Calculated properties

formula, space group, case, theory, ionization energy [eV]
silver chromium hafnium sulfide (AgCrHfS4), "Imma, No. 74", "(110) face, outermost layer a half layer of Ag, subsurface S, from the bulk band edges", HSE, 5.98